{"formula": "Janus monolayer NbOClBr of NbOI2 type with Cl on top and Br on the bottom", "case": "polar input structure, geometry optimized", "xc": "DFT (r2SCAN)", "remark": "the same calculation in r2SCAN+rVV10 missed its lab check", "polar displacement of the metals along the metal-oxygen chain axis [Å]": 0.131}
{"formula": "gas-phase protolysis WHCp2I + HI → WCp2I2 + H2", "xc": "transition-state theory with Eckart tunneling on PW6B95-D3(BJ)//ωB97X-D3(BJ)", "remark": "the same calculation in ωB97M-V missed its lab check on rates", "log10 of the rate constant in cm³ molecule⁻¹ s⁻¹ (100 °C, high-pressure limit)": -27.1, "log10 of the rate constant in cm³ molecule⁻¹ s⁻¹ (200 °C, high-pressure limit)": -24.1, "log10 of the rate constant in cm³ molecule⁻¹ s⁻¹ (300 °C, high-pressure limit)": -22.1, "log10 of the rate constant in cm³ molecule⁻¹ s⁻¹ (400 °C, high-pressure limit)": -20.6}
{"formula": "a 6-layer stack of BN in Ab Bc Ca Bc Ab Bc stacking", "case": "sites lettered from the bottom, anions in capitals", "xc": "HSE06 on r2SCAN+rVV10 geometries", "remark": "not checked against measurements", "valence band maximum relative to the vacuum above (at K) [eV]": -6.516, "share of the valence band maximum on layer 1 from the bottom [%]": 100, "share of the valence band maximum on layer 2 from the bottom [%]": 0.00, "share of the valence band maximum on layer 3 from the bottom [%]": 0.00, "share of the valence band maximum on layer 4 from the bottom [%]": 0.00, "share of the valence band maximum on layer 5 from the bottom [%]": 0.00}
{"formula": "CH2C(CH2)NCHCH* → CH2C(CH2)N* + C2H2* step on the Ni/Si-terminated NiSi(010) slab (bulk axes ordered b < a < c)", "xc": "RPBE//rev-vdW-DF2", "remark": "not checked against measurements", "reaction energy (each species adsorbed separately) [eV]": -0.23}
{"formula": "amorphous Si2N2O with 1.7 × 10¹⁴ NH2/cm², 3.4 × 10¹⁴ OH/cm² and 3.4 × 10¹⁴ NH/cm²", "case": "etch step (*N)(*O)2Si(NH2) + H2O(g) → (*N)(*O)Si(NH2)(OH) + *OH (H2O breaking the Si-O back bond), attack on the 1.63 Å bond of the Si with pre-reaction bonds to O (1.63, 1.64 Å) and N (1.71, 1.72 Å), in a cell of 1.18 nm²", "xc": "HSE06-D3(BJ)//r2SCAN+rVV10", "remark": "its edge-sharing tetrahedra may be unusually reactive; one patch of a glass that a learned potential made; one site of one small amorphous model; the surface is metastable, as it has a lower form", "computed gap of the thin slab with its surface states (with the products adsorbed) [eV]": 5.01}
{"formula": "W adatom on bare TiC(100)", "xc": "RPBE", "remark": "the same calculation in r2SCAN+rVV10 missed its lab check on metal adatoms", "adsorption energy from the free atom (negative if bound) [eV]": -4.525}
{"formula": "a 4-atom Pd cluster on Pt(111)", "case": "lowest form found, unreacted with the surface", "xc": "RPBE", "remark": "the same calculation in r2SCAN+rVV10 missed its lab check; this method wrongly makes the bulk metal magnetic", "energy per atom relative to the bulk metal [eV]": 0.30}
{"formula": "gaseous IrCp(CO)", "case": "name: carbonyl(cyclopentadienyl)iridium", "xc": "G0W0@ωB97X-D3(BJ)//ωB97X-D3(BJ)", "remark": "not checked against measurements; a ground state's spin is unsure", "binding energy of occupied level 7 (counted from the highest, with levels of like energy grouped) [eV]": 9.6, "binding energy of occupied level 8 (counted from the highest, with levels of like energy grouped) [eV]": 10.1, "binding energy of occupied level 9 (counted from the highest, with levels of like energy grouped) [eV]": 10.3, "binding energy of occupied level 10 (counted from the highest, with levels of like energy grouped) [eV]": 10.7, "binding energy of occupied level 11 (counted from the highest, with levels of like energy grouped) [eV]": 11.2, "binding energy of occupied level 12 (counted from the highest, with levels of like energy grouped) [eV]": 13.7}
{"formula": "SiHI2 on CH3-covered, Si-terminated NbSi2(10-12) (CH3 coverage 7.8 nm⁻²)", "case": "1.53 nm² surface supercell", "xc": "r2SCAN+rVV10//rev-vdW-DF2", "remark": "the same calculation in rev-vdW-DF2 missed its lab check on clean surfaces; the surface itself rearranges; the layer rearranges into a higher form than its reference, and a lower one may exist; an adsorbate has partly split; an adsorbed state may be short-lived; may include a further rebuilding of the surface", "change in adsorption energy from the clean surface (positive if weaker) [eV]": 0.90}
{"formula": "amorphous InGaZnO_x (In/Ga/Zn molar ratio 1/3/6)", "case": "O atom (neighbours Zn at 1.85 Å (which has 3 O), Zn at 2.03 Å (4 O), Zn at 2.07 Å (4 O), In at 2.18 Å (5 O)), pristine structure from quench run 8", "xc": "r2SCAN ΔSCF", "remark": "not checked against measurements; a learned potential made the glass", "core-level O 1s binding-energy shift (relative to its element's mean in the defect-free film) [eV]": -0.01}
{"formula": "bilayer of H-MoSeTe (Te-Mo-Se from the bottom) on H-MoSeTe (Se-Mo-Te from the bottom) midway between AbA BcB and AbA CaC stacking", "case": "stacking sequence read from the bottom up, capital letters denote anions", "xc": "optB86b-vdW", "remark": "not checked against measurements; sensitive to the choice of valence shells", "energy relative to AbA BcB stacking [meV per unit cell]": 17.27, "interlayer spacing between the facing atomic planes [Å]": 3.681}
{"formula": "rearranged form of bare monoclinic HfO2(001)", "case": "one impact of a neutral 25 eV Ar atom, incident along the normal, on a line that passes 1.65 Å from O 0.1 Å below the top and 1.17 Å from O 1.7 Å below the top, slab at 0 K, depths below the host's highest atom, negative above it", "xc": "r2SCAN molecular dynamics", "remark": "one trajectory, not a mean", "depth of the projectile (at 34.6 fs) [Å]": 0.49, "depth of the projectile (at 40.8 fs) [Å]": 0.89, "depth of the projectile (at 85.1 fs) [Å]": 1.42, "depth of the projectile (at 143.1 fs) [Å]": 0.05, "depth of the projectile (at 185.1 fs) [Å]": -1.24, "depth of the projectile (at 242.1 fs) [Å]": -3.14}